{"formula": "RbBiO3", "sg": "P3", "case": "interstitial Ne", "xc": "DFT-r2SCAN", "Eb of one added Ne atom [eV]": 0.07, "V(host + one Ne atom) − V(host) [Å3]": 1.2, "Ne-induced change in net cell magnetic moment (one atom added) [μB]": 0.00}